Simulation summary

Zr2RhPt5 in Pbam by r²SCAN → zirconium 4d density of states at the Fermi energy per eV per zirconium atom 0.094, rhodium 4d density of states at the Fermi energy per eV per rhodium atom 0.81, platinum 5d density of states at the Fermi energy per eV per platinum atom 0.41
BiEu2FeO7 in No. 74 by r2SCAN+U → europium 5d density of states at the Fermi energy per eV per europium atom 0.012, europium 4f density of states at the Fermi energy per eV per europium atom 1.41, bismuth 6s density of states at the Fermi energy per eV per bismuth atom 0.002, bismuth 6p density of states at the Fermi energy per eV per bismuth atom 0.017, iron 3d density of states at the Fermi energy per eV per iron atom 0.095, oxygen 2p density of states at the Fermi energy per eV per oxygen atom 0.097
Y7Co4InGe12 in P4/m by r²SCAN → yttrium 4d density of states at the Fermi energy per eV per yttrium atom 0.45, cobalt 3d density of states at the Fermi energy per eV per cobalt atom 0.89, indium 5s density of states at the Fermi energy per eV per indium atom 0.016, indium 5p density of states at the Fermi energy per eV per indium atom 0.12, germanium 4s density of states at the Fermi energy per eV per germanium atom 0.032, germanium 4p density of states at the Fermi energy per eV per germanium atom 0.21
NiPt2Sc in No. 123 by r²SCAN → scandium 3d density of states at the Fermi energy per eV per scandium atom 0.16, nickel 3d density of states at the Fermi energy per eV per nickel atom 0.95, platinum 5d density of states at the Fermi energy per eV per platinum atom 0.33